With r²SCAN, we obtain for TmP<sub>5</sub> [P2<sub>1</sub>/m, no. 11] an elastic tensor component C<sub>44</sub> of 42.3 GPa, an elastic tensor component C<sub>55</sub> of 47.8 GPa, an elastic tensor component C<sub>66</sub> of 46.3 GPa, an elastic tensor component C<sub>15</sub> of -14.5 GPa, an elastic tensor component C<sub>25</sub> of 1.9 GPa and an elastic tensor component C<sub>35</sub> of -14.2 GPa.